Within r²SCAN+rVV10, a free-standing (101) film of 8 cation layers cut from polar orthorhombic (Pca21) HfO2 (polar axis c, with 4 H2O taken up on each face and 1 × (H⁺ taken off on the positive face and H⁺ added on the negative face) per 36 Å² cell) (remark: not checked against measurements; the bare film is only metastable; some molecules are loosely bound and turn easily; sensitive to the arrangement of H) is found to have an ionisation energy minus that of the adsorbate-free film (taken from the bulk valence band edge, mean of both sides) of -1.06 eV.
Within one-shot HSE06 on r²SCAN+rVV10 orbitals and geometries, an unsupported 6-cation-layer Hf$_{0.5}$Zr$_{0.5}$O$_{2}$ (010) slab cleaved from the antipolar Pbca phase (indexed on a 10.0 × 5.2 × 5.1 Å cell, Hf and Zr in alternate planes, with 2 × (O replaced by NH) on each face per 51 Å² cell) (remark: not checked against measurements; the bare film is only metastable; sensitive to the arrangement of H) is found to have an ionisation energy minus that of the adsorbate-free film (taken from the bulk valence band edge, mean of both sides) of -0.84 eV.
Within r²SCAN+rVV10, a free-standing (110) film of 6 cation layers cut from tetragonal (P42/nmc) ZrO2 (indexed on a 3.6 × 3.6 × 5.2 Å cell, with 1 HCl taken up on each face per 26 Å² cell) (remark: not checked against measurements; the bare film is only metastable; it may have no barrier to the lower form; sensitive to the arrangement of H; only metastable) is found to have an ionisation energy minus that of the adsorbate-free film (taken from the bulk valence band edge, mean of both sides) of -0.24 eV.